Calculated properties

Within r2SCAN meta-GGA, a (100) slab of Nb₃Ge₂ (#127) (t_film = 10.2 Å) is found to have a work function of 4.3 eV.
Within GW (G0W0@HSE06), MgAl₂Se₄ (#121) is found to have a calculated band gap of 3.9 eV.
The (100) surface of Mg3S2Se (Immm) (3.7 Å film) was studied in HSE06 hybrid DFT, where its calculated smallest direct gap equals 3.021 eV.
Within r2SCAN meta-GGA, a (010) slab of TiNiCu₂ (#11) (t_film = 5.6 Å) is found to have a mean distance to the nearest neighbour of 2.405 Å, a distance between the film's outermost nuclei of 3.856 Å and a shortest distance between two atoms of 2.296 Å.
MnNi₂Al₄ (#166) was studied in GGA-PBEsol, where its density of states within about 0.4 eV of the Fermi level equals 0.560 states/eV per atom, its spin polarisation near the Fermi level equals -53.72 % and its largest spin moment on one atom equals 1.852 μB.
Within HSE06+D3(BJ), an atomically thin sheet of HfTaSe₂Te₂ (#8) (3-layer stack) is found to have a calculated band gap of 0.0 eV.
The Cl_O defect (site 1 of 4) in strontium stannate (#20) (1/24 substitution) was studied in SevenNet-l3i5 (machine-learned potential), where its substitution energy equals 2.1 eV.
A (110) slab of Pd₄Cu₅ (#139) (t_film = 5.7 Å) was studied in HSE06 hybrid DFT, where its calculated band gap equals 0.0 eV.
Within r2SCAN meta-GGA, the (100) surface of CuNb2O6 (P-1) (14.6 Å film) (remark: not the ground state) is found to have an ionization energy of 6.2 eV.
An atomically thin sheet of HfSbTe₄ (#12) (1 ML) was studied in HSE06+D3(BJ) (remark: doubtful: it includes the strain energy of another functional's geometry), where its formation energy equals -0.3 eV per atom.
A (112̄0) slab of barium stannate (#148) (t_film = 11.4 Å) was studied in HSE06 hybrid DFT, where its electron affinity equals 2.4 eV. In experiments on BaSnO3 (Pm-3m), the electron affinity is 3.91 eV.
The (001) surface of HfTi4C5 (I4/m) (8.7 Å film) was studied in GGA-PBEsol, where its density of states within about 0.2 eV of the Fermi level equals 0.204 states/eV per atom.